La2YScO6 in P3m1, trigonal by DFT-PBEsol (remark: doubtful) -> hole mass (harmonic mean over directions) 3.863 m_e